Simulation summary

At the PBEsol level, AlBi2FeO6 (space group R3) (remark: not the ground state) shows a lattice constant a of 5.474 Å and a lattice constant c of 13.56 Å.

According to PBEsol, a film with its surfaces parallel to the (111) planes of nickel diarsenide (approximately 10 Å thick) has a lattice constant a of 4.088 Å, a mean distance to the nearest neighbour of 2.474 Å and a height between the outermost atoms of 8.130 Å.

At the r²SCAN level, C5Ta4Zr (space group R-3m) shows a lattice constant a of 3.186 Å and a lattice constant c of 39.07 Å.

According to PBEsol, CaF2 (space group I4/mmm) (under +1.5% of biaxial strain in the (001) plane) has a lattice constant a of 3.895 Å and a lattice constant c of 5.381 Å.

At the PBE level, Al3GaSb4 (space group R3m) shows a lattice constant a of 4.407 Å, a lattice constant c of 43.10 Å, a density of 4.383 g/cm³, a mean distance to the nearest neighbour of 2.696 Å and a shortest distance between two atoms of 2.691 Å.

At the PBE+D3(BJ) level, 3R-indium monoselenide shows a lattice constant a of 4.033 Å, a lattice constant c of 24.87 Å, a density of 5.512 g/cm³, a mean distance to the nearest neighbour of 2.659 Å and a mean spacing of the layers of 8.289 Å. In the lab, it shows a = 4.001 Å (γ, single crystal) and a density of 5.53 g/cm³ (rhombohedral).

At the PBE level, MgZnSe2 (space group P3m1) shows a lattice constant a of 4.146 Å and a lattice constant c of 6.789 Å.

At the rev-vdW-DF2 level, AsBrSn2 (space group Pmn21) shows a lattice constant a of 4.162 Å, a lattice constant b of 11.47 Å, a lattice constant c of 4.915 Å, a density of 5.554 g/cm³, a mean distance to the nearest neighbour of 2.773 Å and a mean spacing of the layers of 11.47 Å.

At the PBE level, Bi substituting for Zr in ZrTi3N4 (space group Cmmm) (1 in 4) shows a lattice constant a of 6.205 Å, a lattice constant b of 8.753 Å, a lattice constant c of 3.106 Å, a mean distance from the doped site to its 6 nearest neighbours of 2.336 Å and a change in volume per atom of 2.788 %.

According to PBEsol, the Ni_Pd defect in NbPdSi (space group Pnma) (dopant: Ni, 25%) has a lattice constant a of 6.355 Å, a lattice constant b of 3.718 Å, a lattice constant c of 7.329 Å, a mean distance from the doped site to its 4 nearest neighbours of 2.346 Å and a change in volume per atom of -2.575 %.

According to PBE, Al2PSb (space group Cm) has a lattice constant a of 7.169 Å, a lattice constant b of 4.139 Å, a lattice constant c of 7.207 Å, a density of 3.402 g/cm³, a mean distance to the nearest neighbour of 2.468 Å and a mean distance from P to its 4 nearest neighbours of 2.462 Å.

According to PBEsol, the Be_Al defect (next to 1 As and 3 Sb) in Al2AsSb (space group R3m) (1/14 substitution) has a lattice constant a of 4.136 Å, a lattice constant c of 20.60 Å, a mean distance from the doped site to its 4 nearest neighbours of 2.374 Å and a change in volume per atom of -2.343 %.

At the PBEsol level, Al2Ga2O8Si (space group C2/m) shows a lattice constant a of 12.14 Å, a lattice constant b of 2.915 Å, a lattice constant c of 9.182 Å, a density of 4.395 g/cm³, a mean distance to the nearest neighbour of 1.778 Å and a β of the conventional cell of 125.6 °.

According to PBEsol, AlAs6Ga4In (space group P3m1) has a lattice constant a of 4.052 Å and a lattice constant c of 20.08 Å.

According to PBEsol, Na substituting for K in rhombohedral KNbO3 (space group R3m) (1 in 7) has a lattice constant a of 5.645 Å, a lattice constant c of 6.935 Å, a mean distance from the doped site to its 12 nearest neighbours of 2.819 Å and a change in volume per atom of -0.563 %.

At the PBE level, the Sn_In defect in Al2GaInN4 (space group R3m) (1/4 substitution) shows a lattice constant a of 3.244 Å, a lattice constant c of 32.30 Å, a mean distance from the doped site to its 4 nearest neighbours of 2.105 Å and a change in volume per atom of 0.430 %.